Computed values

barium indium rhodium fluoride (Ba₈InRh₇F₄₀) [No. 2]; r²SCAN; net magnetic moment: 0.00 μB/atom
L21 Cu₂InZr, (110) surface; r²SCAN (remark: on (110), N next to Zr, H to Cu and Zr); barrier to splitting adsorbed NH3 in r2SCAN: 1.08 eV; energy of NH3's fragments side by side in r2SCAN: -1.69 eV; transition-state energy for splitting NH3 in r2SCAN: -0.269 eV
iron cobalt silicide (Fe₂Co₅Si) [No. 55]; r²SCAN; shear modulus: 88 GPa; Young's modulus: 230 GPa
MnCo7 [Fm-3m]; r²SCAN; shear modulus: 68 GPa; Young's modulus: 183 GPa